DFT results

When Y2NiIr3Ga4 [P-4m2, No. 115] is calculated with r²SCAN, the R(450 nm) is 54 %, the R(550 nm) is 55 %, the R(633 nm) is 55 % and the R(650 nm) is 56 %.